compound; case; functional; remark; carrier density in layer 1 from the bottom normalized to the total of 0.3×10¹³ holes/cm²; carrier density in layer 2 from the bottom normalized to the total of 0.3×10¹³ holes/cm²; carrier density in layer 3 from the bottom normalized to the total of 0.3×10¹³ holes/cm²; share of the conduction electrons in layer 1 from the bottom at n2D = 0.3×10¹³ cm⁻²; share of the conduction electrons in layer 2 from the bottom at n2D = 0.3×10¹³ cm⁻²; share of the conduction electrons in layer 3 from the bottom at n2D = 0.3×10¹³ cm⁻²
rhombohedrally stacked 3L-InSe in the AbbA BccB CaaC configuration; sites lettered from the bottom, anions in capitals, doped by two symmetric gates, carriers at 300 K, atoms held fixed; rev-vdW-DF2; not checked against measurements; 0.26; 0.47; 0.27; 0.30; 0.36; 0.34